DFT results

Sr2TiSnO6 (P4/mmm, tetragonal) | DFT (PBEsol) | theoretical lowest direct bandgap 3.066 eV
ordered Cd0.5Hg0.5S (P-4m2, tetragonal) | hybrid DFT (HSE06) | theoretical lowest direct bandgap 1.350 eV
Au2NiAg (F-43m, cubic) | PET-OMat-S (machine-learned potential) (remark: without LO-TO splitting) | highest phonon wavenumber at q = 0 (without LO–TO splitting) 161 1/cm
Mn2SnO4 (Imma, orthorhombic) | PBE+U | magnetic moment per atom 0.00 Bohr magnetons per atom [measured: Mn2SnO4 (spinel, Fd-3m): saturation moment per atom = 0.05 μB (0 K)]